Simulation summary

crystal	space group	case	method	remark	result	expt.
Mn-Fe-Al compound MnFe<sub>5</sub>Al<sub>4</sub>	Pmmm	-	DFT-r2SCAN	-	mean energy of a set of vacancies 1.60 eV	-
pyrite-type ZnSe2	Pa-3	-	DFT-r2SCAN	-	net magnetic moment 0.00 μB per atom	-
Ti<sub>4</sub>CuN<sub>2</sub> (titanium copper nitride)	R-3m	-	DFT-r2SCAN	-	calculated band gap 0.00 eV	-
Na-In-Bi compound Na<sub>3</sub>InBi<sub>2</sub>	P2<sub>1</sub>/c	-	r²SCAN+rVV10	-	net magnetic moment 0.00 μB per atom	-
Tb-Zn-Tl compound Tb<sub>5</sub>Zn<sub>4</sub>Tl	P4/mmm	(110) face	RPBE	-	adsorption energy of N by RPBE -0.98 eV	-
Ca-Ag-Bi compound CaAg<sub>2</sub>Bi<sub>2</sub>	Cmcm	-	r²SCAN+rVV10	-	volume 24.9 Å³ per atom	-
CrHf4N5	R-3m	-	DFT-r2SCAN	-	volume 11.1 Å³ per atom	-
RhSbSe	P213	-	DFT-r2SCAN	-	density 8.36 g/cm³; energy above competing phases -126 meV/atom; cohesive energy 4.13 eV/atom	density = 8.56 g/cm³ (pyrite type, 298 K, ordered, X-ray density)
Zr2O	P-31m	(11-21) surface	DFT-r2SCAN	-	work function 3.50 eV	-
UZrC<sub>2</sub> (uranium zirconium carbide)	R-3m	(10-14) face	DFT-r2SCAN	-	work function 2.58 eV	-
Ti-V-Ga compound Ti<sub>6</sub>VGa<sub>5</sub>	P2/m	-	DFT-r2SCAN	67% if the elements aren't told apart	share of the equilibrium shape on its main form of face 28 %	-
KNaGeO<sub>3</sub>	Pna2<sub>1</sub>	-	DFT-r2SCAN	-	depth of the self-trapped hole's level 2.20 eV; hole self-trapping energy 0.94 eV	-